DFT results

formula; symmetry; functional; result
ScMg₂Rh₃; P3̄m1; r2SCAN; "C11 226 GPa; C12 94.4 GPa; C13 88.3 GPa; C33 232 GPa; C44 62.6 GPa; C14 4.5 GPa"
C₁₅H₁₅NO₂; P1̄; r2SCAN+rVV10; "C44 11.7 GPa; C55 8.4 GPa; C66 4.7 GPa; C14 2.5 GPa; C15 0.0 GPa; C16 -0.5 GPa"
Y8Zn2Ga; C2/m; r2SCAN; "C11 82.2 GPa; C12 30.2 GPa; C13 40.7 GPa; C22 85.5 GPa; C23 38.6 GPa; C33 72.2 GPa"
C₃₀H₂₄CoN₄O₈; P1̄; r2SCAN+rVV10; "C24 3.9 GPa; C25 -2.1 GPa; C26 -4.1 GPa; C34 11.3 GPa; C35 -4.7 GPa; C36 -14.6 GPa"
CaAs₂O₆; P6₃/mcm; r2SCAN; "C11 316 GPa; C12 133 GPa; C13 52.1 GPa; C33 176 GPa; C44 37.8 GPa"
Ca₂LaAu₃; Cmmm; r2SCAN; "C11 92.8 GPa; C12 45.3 GPa; C13 48.0 GPa; C22 93.1 GPa; C23 45.9 GPa; C33 87.8 GPa"
NbNi₂Rh; P4/mmm; r2SCAN; "C11 366 GPa; C12 201 GPa; C13 175 GPa; C33 350 GPa; C44 144 GPa; C66 139 GPa"
AgVO3; P21/m; r2SCAN; C46 -2.7 GPa
Sr₂AgAuSb₂; P6̄m2; r2SCAN+rVV10; "C11 130 GPa; C12 53.5 GPa; C13 23.6 GPa; C33 62.9 GPa; C44 27.2 GPa"
CrThSe3; Pnma; r2SCAN; "C44 28.6 GPa; C55 45.2 GPa; C66 40.7 GPa"
C11H19NO4; P1; r2SCAN+rVV10; "C11 25.4 GPa; C12 16.9 GPa; C13 6.6 GPa; C22 23.9 GPa; C23 9.8 GPa; C33 18.9 GPa"
Sc₂PtSe; Cmcm; r2SCAN; "C11 151 GPa; C12 50.6 GPa; C13 102 GPa; C22 153 GPa; C23 80.4 GPa; C33 145 GPa"